Simulation summary

[SevenNet-l3i5 (machine-learned potential)] Ti6CP5 (P2/m, #10): formation energy = -1.13 eV/atom
[LDA] 15R-carborundum: formation energy = -0.28 eV/atom [experimental value: formation enthalpy -65.6 kJ/mol, or -0.34 eV/atom (15R, 298 K)]
[r2SCAN] InAlN2 (P-6m2, #187): formation energy = -0.46 eV/atom
[MACE-MPA-0 (machine-learned potential)] Fe3Ni3AsP2 (Pm): formation energy = -0.39 eV/atom
[SevenNet-0 (machine-learned potential)] LuLaPCl (R3m, #160): formation energy = -1.69 eV/atom
[r2SCAN] CdZnSn2O6 (R3, #146): formation energy = -1.70 eV/atom
[SevenNet-0+D3(BJ) (machine-learned potential)] LiBiTi2O6 (P4/mmm, #123): formation energy = -2.45 eV/atom
[PBE+D2] ZrSi (Cmmm) (remark: doubtful: it relaxed to a cell whose proportions differ from the given one's by over 8%): formation energy = -0.52 eV/atom [experimental value: ZrSi (phase not stated): formation enthalpy -155 kJ/mol, or -0.802 eV/atom (298 K)]